Calculated properties

r²SCAN gives the 30° Shockley partial in InAs (F-43m) (Burgers vector 1/6⟨112⟩, line along ⟨110⟩, glide plane (111), core structure: glide set, with its core atoms paired along the line, dipole array with cores 21 Å apart) (remark: not checked against measurements; the cell has little or no gap, so it may not be converged) a smallest bond angle (at the As core) of 90 degrees and a largest bond angle (at the As core) of 125 degrees.
r²SCAN gives the 90-degree Shockley partial in GaSb (gallium antimonide) (F-43m, no. 216) (Burgers vector 1/6⟨112⟩, line along ⟨110⟩, glide plane (111), core structure: glide set, with the double-period reconstruction, dipole array with cores 21 Å apart) (remark: not checked against measurements) a smallest bond angle (at the Sb core) of 95 degrees, a largest bond angle (at the Sb core) of 134 degrees, a lowest change in an atom's Voronoi volume from the bulk (at the Sb core) of -5.3 % and a highest change in an atom's Voronoi volume from the bulk (at the Sb core) of 8.5 %.
r²SCAN predicts that the screw-oriented perfect dislocation in AlAs (aluminum arsenide) (F-43m, no. 216) (Burgers vector 1/2⟨110⟩, line along ⟨110⟩, core structure: shuffle set, in the middle of a six-membered ring, dipole array with cores 20 Å apart) (remark: not checked against measurements) has a smallest bond angle (at the core) of 90 degrees, a largest bond angle (at the core) of 131 degrees, a lowest change in an atom's Voronoi volume from the bulk (at the core) of -2.4 % and a highest change in an atom's Voronoi volume from the bulk (at the core) of 1.1 %.
r²SCAN gives the Frank partial bounding an extrinsic stacking fault in SiC (silicon carbide) (F-43m, no. 216) (b = 1/3⟨111⟩, ξ = ⟨110⟩, SF plane (111), best core geometry from the search, dipole configuration under periodic boundary conditions, core spacing 15 Å) (remark: not checked against measurements; the cell has little or no gap, so it may not be converged) a smallest bond angle (at the C core) of 87 degrees and a largest bond angle (at the C core) of 143 degrees.
r²SCAN gives the 30° Shockley partial in GaP (F-43m) (Burgers vector 1/6⟨112⟩, line along ⟨110⟩, glide plane (111), core structure: glide set, with its core atoms paired along the line, dipole array with cores 19 Å apart) (remark: not checked against measurements) a smallest bond angle (at the P core) of 90 degrees, a largest bond angle (at the P core) of 126 degrees, a lowest change in an atom's Voronoi volume from the bulk (at the P core) of -5.2 % and a highest change in an atom's Voronoi volume from the bulk (at the P core) of 9.5 %.
r²SCAN gives the non-dissociated 60° dislocation in ZnS (zinc sulphide) (F-43m, no. 216) (b = 1/2⟨110⟩, line direction ⟨110⟩, slip plane (111), lowest-energy core found, periodic dislocation dipole, core separation 18 Å) (remark: not checked against measurements) a smallest bond angle (at the Zn core) of 58 degrees, a largest bond angle (at the Zn core) of 149 degrees, a lowest change in an atom's Voronoi volume from the bulk (at the Zn core) of -6.3 % and a highest change in an atom's Voronoi volume from the bulk (at the Zn core) of 17.4 %.
r²SCAN predicts that the threading dislocation of pure edge character (Burgers vector a) in AlN (aluminum nitride) (P63mc, no. 186) (Burgers vector 1/3⟨11-20⟩, line along [0001], glide plane (1-100), core structure: 4 ring, dipole array with cores 18 Å apart) (remark: not checked against measurements; microscopy shows another core structure) has a smallest bond angle (at the core) of 71 degrees and a largest bond angle (at the core) of 149 degrees.
r²SCAN gives the 90-degree Shockley partial in AlP (aluminium phosphide) (F-43m, no. 216) (Burgers vector 1/6⟨112⟩, line along ⟨110⟩, glide plane (111), core structure: glide set, with the double-period reconstruction, dipole array with cores 19 Å apart) (remark: not checked against measurements) a smallest bond angle (at the Al core) of 93 degrees, a largest bond angle (at the Al core) of 137 degrees, a lowest change in an atom's Voronoi volume from the bulk (at the Al core) of -5.0 % and a highest change in an atom's Voronoi volume from the bulk (at the Al core) of 8.1 %.